A neutral N-on-C antisite defect in C₂N₅Zr₇ (space group C2/m) (relative to the pure elements, supercell of 42 atoms) was studied in r²SCAN, where its E_form equals -1.80 eV.
Within HSE, a neutral In interstitial in Ca2AgIn8 (space group P4/mmm) (44-atom cell, from the pure elements) (remark: doubtful: it includes the strain energy of another functional's geometry) is found to have an E_form of 0.14 eV.
A neutral Te-on-In antisite defect (site 4 of 4) in Ga₄In₄Se₇Te (space group P1) (relative to the pure elements, supercell of 32 atoms) was studied in MACE-MPA-0+D3(BJ) (machine-learned potential), where its E_form equals 1.93 eV.
A neutral missing Ca atom in Ca₂AuCu₃Ge₄ (calcium gold copper germanide) (space group P4̄m2) (relative to the pure elements, supercell of 30 atoms) was studied in GGA-PBEsol, where its E_form equals 3.58 eV.
Within r²SCAN, neutral H at an interstitial site in Ba₂AlTaO₆ (barium aluminum tantalum oxide) (space group Fm3̄m) (relative to the pure elements, supercell of 40 atoms) is found to have an E_form of 2.94 eV.
Within BEEF-vdW, a neutral missing Zn atom (site 1 of 3) in Sr₂Zn₄AlGe₃ (strontium zinc aluminum germanide) (space group P4̄m2) (relative to the pure elements, supercell of 30 atoms) (remark: doubtful: it includes the strain energy of another functional's geometry) is found to have an E_form of 0.71 eV.
A neutral missing Ga atom (site 5 of 7) in As₅Ga₇P₂ (space group Cm) (relative to the pure elements, supercell of 28 atoms) was studied in r²SCAN+rVV10, where its E_form equals 3.74 eV.
A neutral Ir-on-Ge antisite defect in CuGeIrS₄ (space group Imma) (relative to the pure elements, supercell of 28 atoms) was studied in DFT-LDA (remark: doubtful: it includes the strain energy of another functional's geometry), where its E_form equals 0.42 eV.
A neutral missing Ti atom (site 5 of 5) in Ti₄Ir₃ intermetallic (space group P1̄) (28-atom supercell, Ti-rich conditions) was studied in r²SCAN+SOC (remark: doubtful: it includes the strain energy of another functional's geometry), where its E_form equals 2.62 eV.
A neutral In-on-Zn antisite defect in Ca₃Au₄Zn₂In₂ intermetallic (space group P3̄m1) (relative to the pure elements, supercell of 33 atoms) was studied in GGA-PBEsol, where its E_form equals -0.22 eV.
Neutral H at an interstitial site in In₄GaP₅ (indium gallium phosphide) (space group I4̄) (relative to the pure elements, supercell of 30 atoms) was studied in BEEF-vdW (remark: doubtful: it includes the strain energy of another functional's geometry), where its E_form equals 2.06 eV.
A neutral P vacancy (site 1 of 7) in Ta2Nb6AsP7 (space group Pm) (32-atom cell, from the pure elements) was studied in r²SCAN, where its E_form equals 4.32 eV.
Within r²SCAN, a neutral missing Rb atom in Br₄Cl₂NiRb₂ (space group I4/mmm) (relative to the pure elements, supercell of 36 atoms) (remark: doubtful: a missing or small moment may come from starting with too little spin, or none) is found to have an E_form of 5.21 eV.
A neutral Pt-on-Hf antisite defect in HfPtNiZn intermetallic (space group F4̄3m) (relative to the pure elements, supercell of 32 atoms) was studied in r²SCAN, where its E_form equals 1.75 eV.
Within MACE-MPA-0 (machine-learned potential), a neutral Mg vacancy in CaMg2Rh (space group Cmcm) (32-atom cell, from the pure elements) is found to have an E_form of 1.57 eV.
Neutral Li at an interstitial site in Ba₂Zr₆O₁₃ (barium zirconium oxide) (space group C2/m) (relative to the pure elements, supercell of 42 atoms) was studied in vdW-DF2 (remark: doubtful: it includes the strain energy of another functional's geometry), where its E_form equals 0.23 eV.